DFT results

[r2SCAN on r2SCAN+rVV10 geometries] bare Cu2O(111) surface, N atom (in C6H16NSi; bonded to 2 C and Si, and to Cu of the surface) of reacted SiH3(NiPr2) (split into C6H16NSi (on Cu and O) and H (on Cu)), adsorbate coverage of 0.81 per nm² (remark: another termination may be more stable; the surface is metastable, as it has a lower form; includes a rearrangement of the slab; other products may be lower): Bader charge on N in the ground state = -1.41 e, Q_Bader of N (final state, incl. core-hole charge) = -1.29 e, screening electrons gained by the adsorbate with the core hole (Bader count, which overstates charge transfer) = 0.30